Calculated properties

HSE run on 3C-CSi (F4̄3m, No. 216), (V_C–V_Si) defect complex, 3C polytype, charge -1, spin 1/2, about Cs symmetry, nucleus: Si with 4 C at 1.83 to 1.91 Å, 1.83 Å from the atom with the most spin, mean of 2 alike (remark: the isotropic part lacks core polarization) finished: principal ²⁹Si hyperfine value (smallest in size) = 28.6 MHz, principal ²⁹Si hyperfine value (middle in size) = 30.1 MHz, principal ²⁹Si hyperfine value (largest in size) = 32.3 MHz
HSE run on Si-I, (Ge_Si–Siᵢ) defect complex, charge +1, spin 1/2, about Cs symmetry, nucleus: Si with 4 Si at 2.35 to 2.38 Å, 3.06 Å from the atom with the most spin, mean of 2 alike (remark: this charge is never the stable one; the isotropic part lacks core polarization) finished: principal ²⁹Si hyperfine value (smallest in size) = -17.1 MHz, principal ²⁹Si hyperfine value (middle in size) = -17.3 MHz, principal ²⁹Si hyperfine value (largest in size) = -22.1 MHz